Computed values

Task: estimate the r2SCAN result for CaMg6In6 (Immm).
Answer: unscreened intraband plasma energy 4.88 eV, minimum unscreened ħω_p over polarizations 4.15 eV, lowest plasmon excitation energy 11.28 eV, plasmonic FOM (−Re ε/Im ε) at 633 nm 0.78, fraction of incident sunlight absorbed by an opaque specimen 23 % and luminous transmittance T_lum for a 10 nm thin film 14 %

Task: estimate the r2SCAN result for Pt₃Rh₃Mn₂ (Pmmm).
Answer: maximum spin moment within an atomic sphere 3.94 μ_B

Q: What does r2SCAN+rVV10 give for TaLiK₂Se₄ (Fddd)?
A: The mean Bader atomic volume of potassium is 23.3 Å3, the mean Bader atomic volume of lithium is 3.7 Å3, the mean Bader atomic volume of tantalum is 16.1 Å3 and the mean Bader atomic volume of selenium is 43.0 Å3.

Task: estimate the r2SCAN result for La2RhPtP2 (P-6m2).
Answer: interband ε_2 at 0.5 eV 43, interband ε_2 at 0.75 eV 34, interband ε_2 at 1 eV 28, interband ε_2 at 1.25 eV 22, interband ε_2 at 1.5 eV 14 and interband ε_2 at 2 eV 9.1

Task: estimate the r2SCAN result for In₅Ru₂La₄ (P2/m).
Answer: La 5d orbital occupancy per atom 2.2, occupied La 5d band centre relative to E_F -2.02 eV, La 4f orbital occupancy per atom 0.2, occupied La 4f band centre relative to E_F -1.33 eV, Ru 4d orbital occupancy per atom 7.4 and occupied Ru 4d band centre relative to E_F -1.76 eV

Q: What does r2SCAN+U give for Mn₂BiSrO₆ (Cm)?
A: The magnetic moment is 0.70 μ_B/atom.

Q: What does r2SCAN give for CuSc₃ (Immm)?
A: The interband ε_2 at 0.5 eV is 70, the interband ε_2 at 0.75 eV is 44, the interband ε_2 at 1 eV is 25, the interband ε_2 at 1.25 eV is 17, the interband ε_2 at 1.5 eV is 17 and the interband ε_2 at 2 eV is 13.

Q: What does HSE06 give for PaK₂Br₆ (P2₁/c)?
A: The theoretical band gap E_g is 3.35 eV.